Simulation summary

MgZnO2 (P3m1, no. 156), (11-20) facet, thickness t = 4.9 Å / PBE / mean distance to the nearest neighbour 1.923 Å / distance between the film's outermost nuclei 3.338 Å / shortest distance between two atoms 1.888 Å